Calculated properties

crystal, system, method, remark, tilt of the tails from the surface normal [degrees]
bare (110) surface of RuAl, "ordered monolayer of the alcohol C10H5F17O (R-OH → RO* + ½ H2, R = 1H,1H,2H,2H-perfluorodecyl), 2.66 molecules per nm², 1 per cell", rev-vdW-DF2, this kind of calculation missed its lab check; r2SCAN+rVV10's magnetism here may be an artefact; such tilts were far too large, 49
"bare tetragonal SrTiO3(001), TiO2-ended", "ordered monolayer of the amine C10H6F17N (R-NH2 → RNH2*, R = 1H,1H,2H,2H-perfluorodecyl), 3.3 molecules per nm², 1 per cell", rev-vdW-DF2, this kind of calculation missed its lab check; such tilts were far too large, 40
bare Co(0001) surface, "ordered monolayer of the phosphonic acid C18H39O3P (R-PO(OH)2 → RPO3* + H2, R = octadecyl), 4.76 molecules per nm², 1 per cell", rev-vdW-DF2, this kind of calculation missed its lab check; such tilts were far too large, 36
bare Ag(111) surface, "ordered monolayer of the carboxylic acid C8H8O2 (R-COOH → RCOO* + ½ H2, R = benzyl), 3.47 molecules per nm², 1 per cell", rev-vdW-DF2, this kind of calculation missed its lab check; such tilts were far too large, 68
bare Al(111), "ordered monolayer of the thiol C18H38S (R-SH → RS* + ½ H2, R = octadecyl), 4.84 molecules per nm², 1 per cell", rev-vdW-DF2, this kind of calculation missed its lab check; such tilts were far too large, 35